Task: estimate the PBEsol result for TiMoS$_{2}$Te$_{2}$ [P3m1, No. 156] (remark: doubtful: it includes the strain energy of another functional's geometry).
Answer: ΔH$_{f}$ -0.8 eV atom⁻¹

Q: What does PET-MAD-S 1.6 (machine-learned potential) give for ordered Zr$_{5}$Al$_{0.5}$Ga$_{0.5}$Pb$_{3}$ [P$\bar{3}$1m, No. 162]?
A: The ΔH$_{f}$ is -0.5 eV atom⁻¹.

Task: estimate the RPBE result for B1 LiBr.
Answer: calculated lowest direct bandgap 4.881 eV
When it is measured, the band gap is 7.6 eV (rock salt, mostly low-temperature values).

Q: What does PBE give for a 2D sheet of InSe (+1% in-plane biaxial strain)?
A: The lowest ω$_{opt}$(Γ) (< 0 if imaginary) is 37.91 1/cm.

Q: What does Stillinger-Weber (force field) give for ordered Cd$_{0.5}$Zn$_{0.5}$S [P3m1, No. 156] (ordered P3m1 structure with 25% unlike-atom pairs)?
A: The V/N is 22 Å3/atom.

Q: What does WC give for Rb$_{3}$Y$_{2}$P$_{3}$ [R$\bar{3}$m, No. 166] (remark: doubtful: it includes the strain energy of another functional's geometry)?
A: The ΔH$_{f}$ is -0.4 eV atom⁻¹.

Q: What does PBE give for NiO [Fm-3m] (at 15 GPa) (remark: doubtful)?
A: The a-axis length is 4.075 Å, the ρ is 7.332 g/cm3, the avg. NN distance r$_{NN}$ is 2.038 Å, the shortest O nearest-neighbour distance is 2.038 Å, the first-shell O bond distance (max.) is 2.038 Å and the relative volume change is -6.060 %.
Experiment gives NiO (NaCl type, Fm-3m) at ambient pressure a = 4.18 Å (phase in directionally solidified NiO-Gd2O3 eutectic, X-ray diffraction) and a density of 6793 kg/m³.

Task: estimate the MACE-MPA-0 (machine-learned potential) result for ordered W$_{0.25}$Mo$_{0.75}$N [P2/m, No. 10].
Answer: total energy with respect to the C2/m-ordered phase -1.800 meV/atom